When a single interstitial Mg atom in a-TaN (relaxation started from the biggest holes in the network, averaged over sites) is calculated with DFT-r2SCAN (remark: a learned potential made the glass), the Bader charge of Mg at its equilibrium site is 1.68 e, the atoms-in-molecules (AIM) volume of Mg at its stable site is 5.0 Å³, the magnetic moment of Mg at rest is 0.0 Bohr magnetons and the d_min(Mg–X) at rest, X = any neighbouring atom is 2.09 angstrom.